{"compound": "TaPd8", "space_group": "I4/mmm", "method": "BLYP", "near-Fermi-level density of states (DOS, window half-width ≈ 0.2 eV) [states/eV per atom]": 0.717}
{"compound": "Sc3PdNi2", "space_group": "P4/mmm", "system": "(101) surface, 12.0 Å film", "method": "DFT-HSE06", "remark": "doubtful: it includes the strain energy of another functional's geometry", "surface formation energy [J m⁻²]": 1.7}
{"compound": "barium stannate", "space_group": "P4/mmm", "system": "neutral oxygen vacancy (site 1 of 2), in-plane strain: -3% biaxial, plane: (001), cell size: 30 atoms, μi = μi(pure element)", "method": "AM05", "E_f [eV]": 3.2}
{"compound": "PdTl2F6", "space_group": "P-3m1", "method": "DFT-r2SCAN", "computed maximum gap around the Fermi energy [eV]": 2.055, "computed HOMO-LUMO gap [eV]": 2.055}
{"compound": "TaRhCu2Ni2", "space_group": "Imm2", "method": "DFT-HSE06", "longitudinal wave speed cL in a polycrystal [km/s]": 5.366, "speed of sound (shear waves, polycrystal) [km/s]": 2.750, "θD from elastic constants [K]": 397.6}
{"compound": "MgCd4Te5", "space_group": "R3m", "system": "(11-20) surface plane, slab thickness = 9.2 Å", "method": "SG4", "computed smallest valence-to-conduction band gap at the same k-point [eV]": 1.617}
{"compound": "La2CuPd5Ni4", "space_group": "Cmmm", "method": "DFT-PBEsol", "remark": "doubtful: the cell and its end members may not have kept one structure", "mixing energy relative to LaPd3Ni2 and LaCu3Ni2 in the P6/mmm structure [meV atom⁻¹]": -10.98}
{"compound": "RbK2BiI6", "space_group": "R3", "system": "potassium-site strontium (site 1 of 2), 1-in-8 replacement", "method": "PET-OMat-S+D3(BJ) (machine-learned potential)", "ΔE_sub [eV]": -1.3}
{"compound": "Zn3Mo2O9", "space_group": "P21/m", "system": "Cd substituting for Mo (site 2 of 2), 1 in 4", "method": "DFT-HSE06", "remark": "doubtful: it includes the strain energy of another functional's geometry", "ΔE_sub [eV]": 11.9}
{"compound": "RuSn3Pb5", "space_group": "Amm2", "method": "DFT-PBEsol", "formation energy from the elements [eV atom⁻¹]": 0.0}
{"compound": "Co2Pt3Cu3", "space_group": "R3m", "system": "cobalt-site gallium (next to 6 Co and 6 Cu), 12.5% Ga substitution", "method": "DFT-r2SCAN", "near-Fermi-level density of states (DOS, window half-width ≈ 0.4 eV) [states/eV per atom]": 0.713, "spin polarisation in the vicinity of the Fermi level [%]": -25.78, "total magnetic moment per cell [μ_B]": 14.02, "maximum local spin moment [μ_B]": 2.095}
{"compound": "KVN2", "space_group": "I41/amd", "method": "OFR2", "cell volume per atom [Å³ per atom]": 17}
{"compound": "HfTi7C2N2", "space_group": "Pmm2", "system": "carbon-site phosphorus (site 2 of 2), 1-in-8 replacement", "method": "DFT-HSE06", "near-Fermi-level density of states (DOS, window half-width ≈ 0.4 eV) [states/eV per atom]": 0.390}
{"compound": "C15 TiCo2", "space_group": "Fd-3m", "system": "Na substituting for Ti, 1 in 8", "method": "WC", "near-Fermi-level density of states (DOS, window half-width ≈ 0.4 eV) [states/eV per atom]": 1.367}
{"compound": "Pt3TeSSe4", "space_group": "P3m1", "method": "rMGGAC", "near-Fermi-level density of states (DOS, window half-width ≈ 0.4 eV) [states/eV per atom]": 0.182}
{"compound": "K6H4ClF", "space_group": "C2/m", "method": "vdW-DF3-opt1", "formation energy from the elements [eV atom⁻¹]": -1.0}
{"compound": "Ti8Ta2Al4C5Cl", "space_group": "Cm", "system": "far pair", "method": "DFT-PBEsol", "near-Fermi-level density of states (DOS, window half-width ≈ 0.4 eV) [states/eV per atom]": 0.423}
{"compound": "IrNi2Sb6", "space_group": "P-31m", "system": "(11-20) surface plane, slab thickness = 6.6 Å", "method": "DFT-HSE06", "computed band gap [eV]": 0.0}
{"compound": "Al6P5Sb", "space_group": "P3m1", "system": "phosphorus-site sulfur (site 5 of 5), 1-in-15 replacement", "method": "DFT-HSE06", "computed maximum gap around the Fermi energy [eV]": 0.461, "computed HOMO-LUMO gap [eV]": 0.000}
{"compound": "Nb2WAlC2", "space_group": "P63mc", "system": "neutral tungsten-on-aluminum antisite, periodic cell with 48 atoms", "method": "OFR2", "near-Fermi-level density of states (DOS, window half-width ≈ 0.4 eV) [states/eV per atom]": 0.409}
{"compound": "Ta2AlC MAX phase", "space_group": "P63/mmc", "method": "DFT (LDA)", "near-Fermi-level density of states (DOS, window half-width ≈ 0.4 eV) [states/eV per atom]": 0.325}
{"compound": "Mg3Al13", "space_group": "Amm2", "system": "neutral aluminum vacancy (site 7 of 7), periodic cell with 32 atoms", "method": "v2-sregTM", "remark": "doubtful: the k-mesh, or the interpolation on it, may be too coarse", "near-Fermi-level density of states (DOS, window half-width ≈ 0.4 eV) [states/eV per atom]": 0.369}
{"compound": "Nb3V8Mo", "space_group": "P3m1", "system": "Ta substituting for Nb (next to 4 Nb and 12 V), 1 in 9", "method": "DFT-PBEsol", "near-Fermi-level density of states (DOS, window half-width ≈ 0.4 eV) [states/eV per atom]": 0.875}
{"compound": "NbMo2Al8", "system": "(100)-oriented film, roughly 14 angstroms thick, using the ordered phase's crystallographic axes", "method": "DFT-PBEsol", "electron work function [eV]": 4.0}
{"compound": "Ta2MoWSi2C6", "space_group": "Cm", "method": "PET-OMAD-S (machine-learned potential)", "formation energy from the elements [eV atom⁻¹]": 0.2}
{"compound": "ZrW2MoN2", "space_group": "P4mm", "system": "nitrogen-site boron (next to 1 Mo and 5 W), 6.25% B substitution", "method": "DFT-PBEsol", "near-Fermi-level density of states (DOS, window half-width ≈ 0.4 eV) [states/eV per atom]": 0.636}
{"compound": "Sc2Ag2CrW3O16", "space_group": "P-4m2", "method": "DFT-r2SCAN", "directionally averaged hole effective mass (harmonic mean) [m₀]": 2.023}
{"compound": "LiCaCoH6", "space_group": "F-43m", "method": "DFT (LDA)", "average electron effective mass [m₀]": 0.63}
{"compound": "Sc5MoN6", "space_group": "C2/m", "system": "(010) surface, 9.3 Å film", "method": "HSE12s", "computed band gap [eV]": 0.0}
{"compound": "MgZn3S2Se2", "space_group": "P3m1", "system": "neutral zinc self-interstitial, 64-atom simulation cell, with respect to the elemental phases", "method": "r²SCAN+D3(BJ)-ATM", "E_f [eV]": 2.9}
{"compound": "RuPtP", "system": "(110) film, about 8 Å thick, with Ni for the outermost Pt", "method": "HISS+SOC", "electron work function [eV]": 4.8}
{"compound": "LiGeBiTe3", "space_group": "P3m1", "method": "DFT-r2SCAN", "computed maximum gap around the Fermi energy [eV]": 1.168, "computed HOMO-LUMO gap [eV]": 1.168}